When W2MoSi6 (space group Immm) is calculated with PET-OMAD-S (machine-learned potential), the bulk modulus is 210 GPa.
When the neutral V_Ga defect in Th2Ga (space group I4/mcm) (24-atom simulation cell, Th-rich chemical potentials) is calculated with DFT (r2SCAN), the defect formation energy is 0.69 eV.
When a neutral Pt vacancy in PtIn2 (space group Fm-3m) (24-atom cell) is calculated with DFT-PBEsol, the density of states within about 0.4 eV of the Fermi level is 0.437 states/eV per atom.
When beta-ZnP2 (001) (space group P21/c) (11.2 Å thick) is calculated with HSE06@PBE, the ionization potential is 5.59 eV.
When SnSiGe2S4Se4 (space group Pm) is calculated with optB88-vdW (remark: doubtful: it includes the strain energy of another functional's geometry), the energy of formation is -0.29 eV per atom.
When a sheet of Hf4S3TeSe4 is calculated with hybrid DFT (HSE06), the calculated band gap is 0.71 eV.
We ran DFT-PBEsol on the neutral V_C defect in a sheet of GeC (supercell size: 32 atoms) (remark: doubtful) and found that its ionization potential is 4.81 eV.
When CaH2 (110) (space group Fm-3m) (17.1 Å thick) is calculated with DFT (LDA) (remark: doubtful: the gap is so narrow that the bands may be crossed or inverted), the calculated band gap is 0.07 eV.
When InAl2Sb3 (100) (space group I-4m2) (6.7 Å thick) is calculated with r2SCAN+D4, the calculated smallest direct gap is 0.787 eV.
We ran Stillinger-Weber (force field) on Cd5SSe4 (space group R3m) and found that its bulk modulus is 55 GPa.
When Li2GaPTe (110) (space group P4/mmm) (7.7 Å thick) is calculated with DFT-PBEsol, the work function is 4.56 eV.
We ran DFT-PBEsol on TaNbCN (space group P3m1) and found that its elastic constant C13 is 185.7 GPa, its elastic constant C33 is 653.0 GPa, its elastic constant C44 is 129.9 GPa, its Poisson's ratio (Hill average) is 0.280, its longitudinal speed of sound in a polycrystal is 6.982 km/s and its transverse speed of sound in a polycrystal is 3.857 km/s.
We ran DFT (r2SCAN) on Pb2CdHg3Se2Te4 (space group Cm) and found that its volume is 33.8 Å³ per atom.
We ran DFT (r2SCAN) on Bi2O2Te (101) (space group I4/mmm) (7.6 Å thick) and found that its electron affinity is 3.17 eV.
We ran MACE-MPA-0 (machine-learned potential) on Al4PSb2As (space group I-4) and found that its bulk modulus is 66 GPa.
When MnZn2Te3 (space group Cm) is calculated with DFT-PBE, the lattice constant a is 7.611 Å, the lattice constant b is 13.21 Å and the lattice constant c is 4.367 Å.
When InGa3Se4 (space group P3m1) is calculated with B3LYP, the calculated widest gap near the Fermi level is 1.718 eV and the calculated gap between filled and empty levels is 1.718 eV.
We ran DFT-PBE on the (100) surface of Si3CGe2 (space group Imm2) (3.6 Å film) and found that its ionization potential is 4.98 eV.
We ran SevenNet-l3i5 (machine-learned potential) on InAlO3 (space group R3c) and found that its elastic constant C44 is 83.16 GPa, its Poisson's ratio (Hill average) is 0.268, its longitudinal speed of sound in a polycrystal is 6.969 km/s, its transverse speed of sound in a polycrystal is 3.925 km/s and its elastic Debye temperature is 592.5 K.
When the Mn_Ni defect in CdI2-type NiTe2 (1 in every 9 substituted) is calculated with MACE-MPA-0 (machine-learned potential), the substitution energy is 0.24 eV.
We ran DFT-PBE on Hf6W6Bi3Sb (space group R3) and found that its energy of formation is 0.30 eV per atom.
We ran DFT-PBE on the Cd_Ga defect (site 2 of 2) in In2Ga2AlAs5 (space group R3m) (1 in every 8 substituted) and found that its calculated gap between filled and empty levels is 0.000 eV.
We ran MACE-MPA-0 (machine-learned potential) on Al2PAs (11-20) (space group P3m1) (9.9 Å thick) and found that its surface energy is 0.65 J/m².
We ran hybrid DFT (HSE06) on BaFe2PbO6 (space group P4/mmm) and found that its largest spin moment on one atom is 3.687 μB.